Calculations on Au1 Co1 Sn4 in P4/mmm, no. 123 with mBEEF yield a DOS near E_F (about ±0.2 eV) of 0.419 states/eV per atom.

With r2SCAN-L, we obtain for Ge3 Pt1 Sr1 in I4mm, no. 107 a DOS near E_F (about ±0.2 eV) of 0.345 states/eV per atom.

Calculations on beta-Bi₂Pd with GGA-PBEsol yield a DOS near E_F (about ±0.2 eV) of 0.423 states/eV per atom and a mean magnitude of the group velocity on the Fermi surface of 8.638 10⁵ m/s.

Calculations on Ge3 La2 Ru4 Zn1 in P4̄m2, no. 115 with HSE12s+SOC yield a DOS near E_F (about ±0.2 eV) of 0.337 states/eV per atom.

Calculations on Sb2 Ti6 Zn1 in P6̄2m, no. 189 with optB86b-vdW yield a DOS near E_F (about ±0.2 eV) of 0.738 states/eV per atom.

With r2SCAN-L, we obtain for C4 Hf1 Mo1 Si2 in P3m1, no. 156 a DOS near E_F (about ±0.2 eV) of 0.300 states/eV per atom.

With HISS, we obtain for Ag1 La1 Pt2 Si2 in P3̄m1, no. 164 a DOS near E_F (about ±0.2 eV) of 0.399 states/eV per atom.

Calculations on Y2ZnPt3 in R-3m with r²SCAN yield a DOS near E_F (about ±0.2 eV) of 0.453 states/eV per atom, an isotropic shear modulus μ (Hill approximation) of 59.47 GPa, a VRH Young's modulus of 157.6 GPa, an elastic modulus C11 of 268.5 GPa, an elastic modulus C12 of 83.95 GPa and an elastic modulus C13 of 96.85 GPa.

Calculations on Ge3 Ir2 Ti3 in P6̄2m, no. 189 with LDA+SOC yield a DOS near E_F (about ±0.2 eV) of 0.749 states/eV per atom.

Calculations on Al4 Ga1 Zn1 in P4/mmm, no. 123 with HSE12+SOC (remark: doubtful) yield a DOS near E_F (about ±0.2 eV) of 0.358 states/eV per atom.

Calculations on Al1 Ir2 Mo1 in P4/mmm, no. 123 with DFT-LDA yield a DOS near E_F (about ±0.2 eV) of 0.293 states/eV per atom and a mean magnitude of the group velocity on the Fermi surface of 6.988 10⁵ m/s.

Calculations on Al1 C4 Hf1 Ti2 in Pmmm, no. 47 with HSE yield a DOS near E_F (about ±0.2 eV) of 0.292 states/eV per atom.

With r2SCAN+rVV10, we obtain for Al1 Si1 Sr1 Zn2 in Imm2, no. 44 a DOS near E_F (about ±0.2 eV) of 0.210 states/eV per atom.

Calculations on Ag1 Sn2 Sr1 Zn1 in I4̄m2, no. 119 with PBEsol+D3(BJ) yield a DOS near E_F (about ±0.2 eV) of 0.224 states/eV per atom.

With r2SCAN+D3(BJ), we obtain for K3ZnF6 in P-1 (-3% biaxial strain in the (001) plane) (remark: doubtful: a missing or small moment may come from starting with too little spin, or none) a DOS near E_F (about ±0.2 eV) of 0.986 states/eV per atom.

Calculations on S5 Ta2 in Cmmm, no. 65 with HSE yield a DOS near E_F (about ±0.2 eV) of 0.241 states/eV per atom.

Calculations on LaPtPb3 in I4mm with r²SCAN yield a DOS near E_F (about ±0.2 eV) of 0.333 states/eV per atom.

With HSE, we obtain for Se2 Te2 V1 W1 in P3m1, no. 156 a DOS near E_F (about ±0.2 eV) of 0.056 states/eV per atom, a near-E_F spin polarization of 97.75 % and a largest local magnetic moment (spin contribution) of 1.308 μ_B.

Calculations on TaS2 in R-3m (-1.6% uniaxial strain along [1-100]) with HSE06+D3(BJ) yield a DOS near E_F (about ±0.2 eV) of 0.375 states/eV per atom, a mean magnitude of the group velocity on the Fermi surface of 6.864 10⁵ m/s, an elastic strain energy of 3.031 meV atom⁻¹ and a tension-positive uniaxial stress of -3.278 GPa.

Calculations on Al1 Fe1 O2 Sr6 in Fm3̄m, no. 225 (-0.5% [111] uniaxial strain) with optB88-vdW+U yield a DOS near E_F (about ±0.2 eV) of 1.220 states/eV per atom, a near-E_F spin polarization of -62.77 % and a largest local magnetic moment (spin contribution) of 3.556 μ_B.

Calculations on CdCo2O3 in P3m1 with rVV10+SOC (remark: not the ground state) yield a DOS near E_F (about ±0.2 eV) of 0.786 states/eV per atom, a largest local magnetic moment (spin contribution) of 2.460 μ_B and a maximum absolute site-resolved orbital moment m_orb of 0.136 μ_B.

With r²SCAN, we obtain for Mg1 P1 Sc1 Y2 in P4/mmm, no. 123 a DOS near E_F (about ±0.2 eV) of 0.936 states/eV per atom.

With BEEF-vdW, we obtain for Co1 Mo1 in P4/mmm, no. 123 (-1% equibiaxial strain in (001)) a DOS near E_F (about ±0.2 eV) of 0.658 states/eV per atom, a mean magnitude of the group velocity on the Fermi surface of 5.326 10⁵ m/s, an elastic strain energy of 3.852 meV atom⁻¹ and an average in-plane stress (σ_xx + σ_yy)/2 (tensile > 0) of -4.519 GPa.

Calculations on Ga1 Ru2 Sc3 in P4/mmm, no. 123 with HISS yield a DOS near E_F (about ±0.2 eV) of 0.349 states/eV per atom.